r2SCAN meta-GGA run on orthorhombic B4 Mn4 Si1(001) slab (Immm) finished: specific surface energy = 1.3 J m⁻²
r2SCAN meta-GGA run on orthorhombic Co2 Dy6 Ga1(110) slab (Immm) finished: specific surface energy = 1.1 J m⁻²
r2SCAN meta-GGA run on FeGa4 (P4/mmm), (110) surface finished: specific surface energy = 0.6 J m⁻²
r²SCAN+rVV10 run on trigonal Pt1 Te2 Y2(0001) slab (P-3m1) finished: specific surface energy = 0.1 J m⁻²
r2SCAN meta-GGA run on tetragonal Ir1 Pd2 Ti2(105) slab (I4/mmm) finished: specific surface energy = 1.9 J m⁻²
r2SCAN meta-GGA run on monoclinic Ca1 Cu2 O4 Zr1(001) slab (P2/c) finished: specific surface energy = 0.7 J m⁻²
r2SCAN meta-GGA run on cubic Cu1 Se1(111) slab (F-43m) finished: specific surface energy = 0.4 J m⁻²
r2SCAN meta-GGA run on trigonal N10 Si2 Ta2 Ti5(0001) slab (P-3m1) finished: specific surface energy = 0.1 J m⁻²
r2SCAN meta-GGA run on Zr6Pd16Si7 (R3m), (01-12) surface finished: specific surface energy = 1.6 J m⁻²
r2SCAN meta-GGA run on triclinic Hf1 I14 Mg2 Sn3(001) slab (P1) (remark: may be polar) finished: specific surface energy = 0.1 J m⁻²
r2SCAN meta-GGA run on orthorhombic Ca1 O4 Y2(100) slab (Pnma) finished: specific surface energy = 1.1 J m⁻²
r2SCAN meta-GGA run on monoclinic Co1 Ni1 Si2(011) slab (P2_1/m), non-spin-polarized finished: specific surface energy = 1.9 J m⁻²
r2SCAN meta-GGA run on cubic Ru15 Sb1 Ti16(100) slab (Fm-3m) finished: specific surface energy = 2.6 J m⁻²
r²SCAN+rVV10 run on monoclinic Er1 Ni1 Sc1(001) slab (Pm), non-spin-polarized finished: specific surface energy = 1.4 J m⁻²
r²SCAN+rVV10 run on La2O2Te (I4/mmm), (103) surface finished: specific surface energy = 0.8 J m⁻²
r2SCAN meta-GGA run on orthorhombic N6 Sc1 Ti4(132) slab (Cmcm) finished: specific surface energy = 1.8 J m⁻²
r2SCAN meta-GGA run on monoclinic Hf1 N1 Ti4(10-1) slab (C2/c) finished: specific surface energy = 2.4 J m⁻²
r2SCAN meta-GGA run on cubic Mo1 Ta1(111) slab (Pm-3m) finished: specific surface energy = 3.3 J m⁻²
r2SCAN meta-GGA run on NiAs-type MgS(20-23) slab finished: specific surface energy = 0.8 J m⁻²
r2SCAN meta-GGA run on orthorhombic Ag6 Al2 Mg1(310) slab (Immm) finished: specific surface energy = 0.9 J m⁻²
r²SCAN+rVV10 run on CsPaP2 (R-3m), (0001) surface finished: specific surface energy = 0.5 J m⁻²
r2SCAN meta-GGA run on TaMnSb (F-43m), (210) surface finished: specific surface energy = 1.8 J m⁻²
r2SCAN meta-GGA run on Pb4Zr3TiO12 (Pm), (031) surface finished: specific surface energy = 1.0 J m⁻²
r2SCAN meta-GGA run on monoclinic Ni1 Pd2 Te2(111) slab (C2), non-spin-polarized finished: specific surface energy = 0.5 J m⁻²
r2SCAN meta-GGA run on orthorhombic LaBO3(110) slab finished: specific surface energy = 0.9 J m⁻²
r2SCAN meta-GGA run on orthorhombic Li2 N2 Ti1(211) slab (Ibca) finished: specific surface energy = 1.8 J m⁻²
r²SCAN+rVV10 run on tetragonal Cu3 Sb1 Te4(211) slab (I-42m) finished: specific surface energy = 0.5 J m⁻²
r²SCAN+rVV10 run on KLa2Te3 (P63/mmc), (0001) surface finished: specific surface energy = 0.5 J m⁻²
r2SCAN meta-GGA run on rhombohedral Cu1 Mg2 Ni3(10-17) slab (R-3m), non-spin-polarized finished: specific surface energy = 1.7 J m⁻²
r2SCAN meta-GGA run on trigonal Mo3 N1 O1(01-12) slab (P-3m1) finished: specific surface energy = 2.1 J m⁻²
r2SCAN meta-GGA run on Sc2TaC2 (P-3m1), (01-12) surface finished: specific surface energy = 1.5 J m⁻²
r2SCAN meta-GGA run on orthorhombic Ca1 Ir2 Na1 O6(001) slab (Pmmn) finished: specific surface energy = 0.7 J m⁻²